compound	space group	case	functional	remark	result
AlCu	P-1	-1% uniaxial strain along [001]	r2SCAN+D4	-	DOS near E$_{F}$ (about ±0.2 eV) 0.199 states/eV per atom
SnInCu$_{2}$Au$_{2}$	I4mm	-	DFT (PBEsol)	-	DOS near E$_{F}$ (about ±0.2 eV) 0.295 states/eV per atom
Fe3Ni3Si2	Pmmm	+1% biaxial strain in the (100) plane	DFT (PBEsol)	-	DOS near E$_{F}$ (about ±0.2 eV) 0.659 states/eV per atom; spin polarisation of the electronic states near the Fermi level -53.00 %; maximum atom-resolved spin moment 2.203 μ_B
Ni$_{3}$Co$_{3}$MoTa	Pm	(001) biaxial strain, ε = -2.25%	WC	doubtful	DOS near E$_{F}$ (about ±0.2 eV) 0.646 states/eV per atom
MoNbN$_{2}$	P$\bar{3}$m1	biaxially strained by +2% in the (0001) plane, cell otherwise fixed	r2SCAN+rVV10	-	DOS near E$_{F}$ (about ±0.2 eV) 0.414 states/eV per atom; mean magnitude of the group velocity on the Fermi surface 5.692 10⁵ m/s
IrHfCaSrO$_{6}$	I$\bar{4}$	-	DFT (PBEsol)	-	DOS near E$_{F}$ (about ±0.2 eV) 0.441 states/eV per atom; spin polarisation of the electronic states near the Fermi level -47.86 %; maximum atom-resolved spin moment 0.528 μ_B
hcp La	P63/mmc	+3% biaxial strain in the (0001) plane, other dimensions held	DFT-LDA	-	DOS near E$_{F}$ (about ±0.2 eV) 1.842 states/eV per atom; energy relative to the unstrained structure 10.57 meV atom⁻¹; avg. in-plane stress (+ = tension) 1.612 GPa
body-centered cubic Mo	-	-	r2SCAN meta-GGA	-	DOS near E$_{F}$ (about ±0.2 eV) 0.539 states/eV per atom; mean magnitude of the group velocity on the Fermi surface 8.463 10⁵ m/s
SnSTe	-	isolated sheet	DFT (PBE)	-	DOS near E$_{F}$ (about ±0.2 eV) 0.666 states/eV per atom
NiPd$_{2}$RuGe$_{2}$	P$\bar{4}$m2	-	DFT (PBE)	-	DOS near E$_{F}$ (about ±0.2 eV) 0.755 states/eV per atom
MoC	P6$_{3}$/mmc	-	LAK	-	DOS near E$_{F}$ (about ±0.2 eV) 0.354 states/eV per atom; mean magnitude of the group velocity on the Fermi surface 3.891 10⁵ m/s
L12 MgAg3	Pm-3m	-	DFT-LDA	-	DOS near E$_{F}$ (about ±0.2 eV) 0.277 states/eV per atom; mean magnitude of the group velocity on the Fermi surface 12.03 10⁵ m/s
AgSn	P4/mmm	-	PBE+D3(BJ)	-	DOS near E$_{F}$ (about ±0.2 eV) 0.374 states/eV per atom; mean magnitude of the group velocity on the Fermi surface 11.72 10⁵ m/s
TaN	P6$_{3}$/mmc	-	r2SCAN+rVV10	-	DOS near E$_{F}$ (about ±0.2 eV) 0.146 states/eV per atom
Si2GeC	Cm	+2% uniaxial strain along [010]	r2SCAN meta-GGA	-	DOS near E$_{F}$ (about ±0.2 eV) 0.134 states/eV per atom
Al$_{5}$Ni$_{2}$IrRu$_{2}$	P4mm	(001) biaxial strain, ε = +2.25%	DFT (PBE)	-	DOS near E$_{F}$ (about ±0.2 eV) 0.459 states/eV per atom